Simulation summary

According to r2SCAN, Nb2W2S3Se5 (P3m1) has an electronic density of states near the Fermi level (within about 0.4 eV) of 0.349 states/eV per atom.
According to PBEsol, TiTaNbC3 (P-3m1) (under an applied pressure of 8 GPa) has an electronic density of states near the Fermi level (within about 0.4 eV) of 0.307 states/eV per atom.
At the LDA level, lead selenide (Pm-3m) (remark: doubtful) shows an electronic density of states near the Fermi level (within about 0.4 eV) of 0.414 states/eV per atom.
According to r2SCAN, YFe2 (P6_3/mmc) (ferromagnetic order) has an electronic density of states near the Fermi level (within about 0.4 eV) of 0.881 states/eV per atom, a spin polarization near the Fermi level of -58.10 % and a largest on-site spin moment of 2.548 μ_B. Measurements on YFe2 (cubic, Fd-3m) find an ordered moment of 1.77 μB (for Fe, from net magnetization and neutron Y moment).